Simulation summary

r2SCAN run on cubic aluminium antimonide in F-43m, no. 216, cleavage on the (111) plane, interlayer spacing 2.67 Å at the cut, Al termination on one face and Sb on the other (remark: may depend on the slab's thickness; on a k-mesh that may miss the band edges) finished: calculated band gap (rigidly separated, far apart) = 0.00 eV